Simulation summary

AgNiSn2 (space group P-3m1) by LDA => calculated E_gap 0.00 eV
YB2 (space group Cmmm) by revPBE => calculated E_gap 0.00 eV; vs expt.: YB2 (P6/mmm): band gap = 0 eV (metallic, no gap)
Ta2O5(110) surface (space group Cmmm), 7.3 Å thick film by PBE0@PBE => calculated E_gap 5.31 eV; vs expt.: bulk Ta2O5 (phase not stated): band gap = 4.1 eV (approximate value)
Sc5AlN6(100) surface (space group C2/m), 13.2 Å thick film by HSE06+D3(BJ) => calculated E_gap 1.12 eV
wulfenite (PbMoO4) (space group I41/a), (001) surface, 15.4 Å film by HSE06@PBE => calculated E_gap 4.14 eV
Hf2Zr2CN3 (space group Cmmm) by GGA-PBE => calculated E_gap 0.00 eV
Li2MgHg (space group P4/mmm) by AM05 => calculated E_gap 0.00 eV
B6N3AsP2 (space group P31m), (10-10) surface, 13.0 Å film by GGA-PBE => calculated E_gap 0.17 eV
Na2SeO4 (space group Fddd) by PBEsol+D3(BJ) => calculated E_gap 3.67 eV
In4AlGaP2As4 (space group P1) by r²SCAN => calculated E_gap 0.84 eV
PdNi2(11-20) surface (space group P-3m1), 5.3 Å thick film by vdW-DF-cx => calculated E_gap 0.00 eV
PdPt3S4 (space group Fmmm) by PBE0 => calculated E_gap 1.80 eV
rutile SnO2(100) surface, 9.5 Å thick film by GGA-PBEsol => calculated E_gap 1.65 eV; vs expt.: bulk SnO2 (P42/mnm): band gap = 3.5 eV (approximate)
SiGe(001) surface (space group Pmma), 22.4 Å layer with hydrogen surface passivation by HSE06@PBE => calculated E_gap 1.28 eV; vs expt.: Si0.5Ge0.5 (alloy, amorphous): optical gap = 1.43 eV (film, hydrogenated a-Si,Ge:H, about 50 at.% Ge, magnetron sputtered, Tauc plot)
Sc3PO7 (space group R3m) by GW (G0W0 from PBE) => calculated E_gap 7.51 eV
KCaCO3F (space group P-6m2), (11-20) surface, 7.7 Å film by vdW-DF-cx => calculated E_gap 4.21 eV